Calculated properties

Compound; Space group; Case; Functional; Remark; Effective energy of formation of the defect at 300 °C, stoichiometric crystal [eV]; E_bind for Zr on Al's site and Al interstitial (positive = bound) [eV]
Al₃Zr; #139; native zirconium interstitial, Al3Zr-type structure; PBEsol; "not checked against measurements; its lowest form is Zr on Al's site plus Al interstitial"; 3.75; 0.20